ZrB [Pnma], on the lattice of TiB by PET-MAD-S 1.6 (machine-learned potential) -> bulk modulus 333 GPa
MnFe2PtNi2 [P4mm, #99] by PBEsol+DMFT -> largest lasting magnetic moment of any d shell in the paramagnetic regime 3.369 μB, max. instantaneous d moment 3.566 μB
C4H11NO2 [P2_1/c, #14], at a pressure of 1.5 GPa by rVV10 -> electron effective mass 1.13 m_e
PbTiAs2O8 [C2/m], +3% biaxial strain in the (010) plane by vdW-DF2 -> electron effective mass 1.21 m_e
TiCo6Al6 [Immm, #71], (001)-plane biaxial strain: -2% by DFT-PBEsol -> lattice constant a 4.766 angstrom, lattice parameter b 7.827 angstrom, lattice constant c 8.479 angstrom, D_calc 5.915 g/cm³, average nearest-neighbour interatomic distance 2.418 angstrom, minimum first-shell coordination distance d_min of Ti 2.590 angstrom
SrAg2GeS2Se2 [P1], P1 order with 56% unlike pairs by PET-OMAD-S (machine-learned potential) -> aggregate shear-wave velocity VS 1.718 km/s, θD from the mean sound velocity 201.3 K
Hf2Zr7C6 [P1] by DFT-PBEsol -> density of states N(E) averaged over approximately EF ± 0.4 eV 0.514 states/eV per atom
Sn5Ge2Si3 [Imm2, #44] by MACE-MPA-0 (machine-learned potential) (remark: without LO-TO splitting) -> maximum zone-center phonon frequency (no LO-TO splitting) 353 cm⁻¹
Nb4MoSi3C8 [P3m1, #156] by DFT-HSE06 -> density of states N(E) averaged over approximately EF ± 0.4 eV 0.335 states/eV per atom
Cu2InSn [Pmc2_1, #26] by r2SCAN+SOC (remark: doubtful) -> density of states N(E) averaged over approximately EF ± 0.2 eV 0.325 states/eV per atom
Cd3ZnS4 [R-3m, #166], at a pressure of 8 GPa by B1WC -> computed Eg 1.04 eV
WRu4NiAl2 [R-3m, #166] by DFT-HSE06 -> average volume per atom 13.3 A^3/atom